formula  symmetry  functional  mean electron effective mass [electron masses]
C<sub>12</sub>H<sub>14</sub>O<sub>4</sub>S<sub>3</sub>  P-1, no. 2  r2SCAN+rVV10  5.60
SrAu<sub>2</sub>F<sub>8</sub>  Pnnm, no. 58  r2SCAN meta-GGA  6.10
Li<sub>4</sub>GeO<sub>4</sub> (lithium orthogermanate)  Cmcm, no. 63  r2SCAN meta-GGA  0.59
AcSF  P4/nmm, no. 129  r2SCAN meta-GGA  0.44